{"compound": "AgMn₂SnCl₈", "space_group": "P2/m", "method": "r2SCAN+U", "saturation magnetic polarisation Js [T]": 0.36, "spin polarization at the Fermi level [%]": -10}
{"compound": "Na₂MnU₂(C₂O₄)₆·4H₂O", "space_group": "P1̄", "method": "r2SCAN+U", "n-type DOS effective mass [mₑ]": 13, "effective DOS Nc (T = 300 K) [per cm³]": 1.2e+21, "energy difference from the first conduction band to the next with the same spin [eV]": 0.00, "ΔE from CBM to opposite-spin CBM [eV]": 0.82, "effective mass of a hole (m*h) [mₑ]": 18, "hole density-of-states effective mass [mₑ]": 8.0}